DFT results

Crystal  Symmetry  Theory  Magnetic moment [Bohr magnetons per atom]
NiCu3  C2/m  DFT-HSE06  0.19